Computed values

Cd5 S2 Se4 Zn1 (space group P3m1, No. 156) by DFT (PBEsol) → lattice constant a 4.186 Å, lattice constant c 20.63 Å, density 5.344 g/cm³, mean distance to the nearest neighbour 2.541 Å
Mo1 Pt1 S4 (space group P-3m1, No. 164) by PBE+D3(BJ) → density of states within about 0.4 eV of the Fermi level 0.349 states/eV per atom
N2 Si1 Zn1 (space group R3m, No. 160), using the ZnGeN2 cell parameters by PET-MAD-S 1.6 (machine-learned potential) (remark: without LO-TO splitting) → top optical phonon 951 cm⁻¹
Ba1 Cl1 I1 (space group F-43m, No. 216) by PET-MAD-S 1.6 (machine-learned potential) (remark: without LO-TO splitting) → top optical phonon 109 cm⁻¹
B1 Ga1 P2 (space group P-6m2, No. 187) by rev-vdW-DF2 (remark: doubtful: the gap is so narrow that the bands may be crossed or inverted) → calculated smallest direct gap 0.281 eV
Al7 Cu3 Ir2 Ru2 (space group P4mm, No. 99), -1.2% biaxial strain parallel to (100) by DFT (PBE) → volume 13.3 Å³ per atom
CoAg2Cu5 (space group P3m1), -2.25% uniaxial strain along [1-100], other dimensions held by WC → net moment 0.20 μB per atom
ordered Cs0.5K1.5Se3 (space group Cm, No. 8), using the CsRb3Se6 cell parameters by HSE06@PBE (remark: doubtful: the step to a band edge, which was taken from another method's bands, may not hold here) → calculated band gap 1.42 eV
2H delafossite AgCoO2, +1.5% biaxial strain parallel to (0001) by DFT (PBEsol) → strain normal to the (0001) plane -0.930 %
ordered Sn0.25Si0.25Ge0.5 (space group R3m, No. 160), (10-10) plane strained biaxially by +1%, remaining dimensions unchanged by DFT (PBEsol) → mean distance to the nearest neighbour 2.490 Å, shortest distance from Ge to its first shell of neighbours 2.406 Å, longest distance from Ge to its first shell of neighbours 2.672 Å
TaSnS4 (space group Cmmm) by DFT (PBEsol) → volume 21.7 Å³ per atom
MnAg3 (space group Pmm2) by DFT (PBEsol) → density 9.729 g/cm³, mean distance to the nearest neighbour 2.814 Å, lattice constant a 2.828 Å, lattice constant b 4.655 Å, lattice constant c 4.909 Å, mean distance from the Mn site to its 12 nearest neighbours 2.835 Å
Cl2 Ni1 O8, nanosheet, biaxial strain ε∥ = +1% by hybrid DFT (HSE06) → electron affinity 4.47 eV
WTi4C5 (space group R-3m), -1.5% biaxial strain in the (0001) plane by DFT (PBEsol) → density of states within about 0.2 eV of the Fermi level 0.223 states/eV per atom, energy relative to the unstrained cell 8.795 meV/atom, mean in-plane stress, positive in tension -9.556 GPa
Cs2AgInCl6 double perovskite (space group Fm-3m, No. 225), +3% biaxial strain parallel to (001) by PBE0@PBE → calculated smallest direct gap 2.906 eV
ordered KSnAs0.5Sb0.5 (space group P3m1, No. 156), ε_[1-100] = +2%, uniaxial by DFT (LDA) (remark: doubtful: the gap is so narrow that the bands may be inverted) → hole mass (harmonic mean over directions) 0.298 m_e